Simulation summary

- β-bismuth arsenate: hybrid DFT (HSE06) calculated minimum direct energy gap 4.55 eV